A sheet of Hf2ZrTiTe8 (space group C2/m) (2 layers) was studied in rVV10, where its WF equals 4.98 eV.
The (101) facet of Mo<sub>5</sub>NbW<sub>4</sub> (space group No. 123) (9.3 Å thick layer) was studied in DFT-PBEsol, where its WF equals 4.01 eV.
Within DFT (r2SCAN), a (110)-oriented slab of CoGaMnPt (t ≈ 8 Å, outermost Co atoms replaced with Ir) is found to have a WF of 4.76 eV.
A (001)-oriented slab of AgHf (t ≈ 13 Å, outermost Hf atoms replaced with Zr) was studied in DFT-PBEsol, where its WF equals 4.12 eV.
Within DFT (r2SCAN), the (11-20) facet of CrN<sub>2</sub>W (space group No. 160) (7.1 Å thick layer) (remark: not the ground state) is found to have a WF of 4.51 eV.
The (110) facet of GeRu<sub>2</sub>Si (space group No. 225) (6.3 Å thick layer) was studied in hybrid DFT (HSE06), where its WF equals 4.81 eV.
The (100) facet of Au<sub>2</sub>Si<sub>2</sub>Yb (space group No. 139) (10.6 Å thick layer) was studied in hybrid DFT (HSE06), where its WF equals 4.43 eV.
The (10-10) surface of Mg3La3Au2In (space group P-62m) (6.5 Å film) was studied in hybrid DFT (HSE06), where its WF equals 2.76 eV.
Within DFT (r2SCAN), the (10-10) surface of Sc2RuAl3 (space group P63/mmc) (9.1 Å film) is found to have a WF of 3.60 eV.
Substitutional antimony on the selenium site (site 1 of 2) in a sheet of Ge<sub>4</sub>SSe<sub>2</sub>Te (1 of 8 replaced) was studied in WC (remark: doubtful), where its WF equals 4.31 eV.
Within PBEsol+D3, the (10-10) facet of Ag<sub>6</sub>Ca<sub>2</sub>Zn (space group No. 164) (10.1 Å thick layer) is found to have a WF of 3.38 eV.
Within BEEF-vdW, the (110) facet of La<sub>2</sub>O (space group No. 123) (10.2 Å thick layer) is found to have a WF of 2.78 eV.
The (11-20) facet of Al<sub>5</sub>Co<sub>2</sub>Ni<sub>2</sub>Ru (space group No. 8) (4.1 Å thick layer) was studied in DFT (r2SCAN), where its WF equals 4.79 eV.
The (100) facet of Co<sub>5</sub>Ta (space group No. 65) (3.6 Å thick layer) was studied in hybrid DFT (HSE06) (remark: doubtful), where its WF equals 4.14 eV.
Within hybrid DFT (HSE06), the (100) surface of BaMgAuGa2 (space group Imm2) (11.1 Å film) is found to have a WF of 3.47 eV.
The (110) facet of zircon-type O<sub>4</sub>VYb (7.4 Å thick layer) was studied in DFT-PBEsol, where its WF equals 7.16 eV.
Within MS-B86bl, a sheet of Hf3TiTe8 (space group R-3m) (1 layer) is found to have a WF of 4.77 eV.
The (101) facet of Fe<sub>4</sub>RuZr<sub>5</sub> (space group No. 123) (6.2 Å thick layer) was studied in hybrid DFT (HSE06), where its WF equals 3.62 eV.
The (100) facet of Au<sub>5</sub>Hf (space group No. 65) (13.0 Å thick layer) was studied in r²SCAN+D3(BJ), where its WF equals 4.85 eV.
The (100) facet of Pd<sub>8</sub>Ta (space group No. 139) (4.1 Å thick layer) was studied in hybrid DFT (HSE06), where its WF equals 4.37 eV.
Within rev-vdW-DF2, a 2D slab of Hf<sub>3</sub>S<sub>2</sub>Se<sub>6</sub>Ta (space group No. 10) (2-layer slab) is found to have a WF of 5.10 eV.
The (10-10) facet of NiRh<sub>2</sub>Zn<sub>3</sub> (space group No. 164) (3.6 Å thick layer) was studied in DFT (r2SCAN), where its WF equals 4.63 eV.
Within DFT-PBEsol, a (010)-oriented slab of Co<sub>5</sub>CuPt<sub>6</sub> (~11 Å thick ({110} of the parent tetragonal lattice)) is found to have a WF of 5.27 eV.
Within DFT-PBEsol, the (100) surface of Sc2CuGa2 (space group P4/mbm) (6.4 Å film) is found to have a WF of 3.44 eV.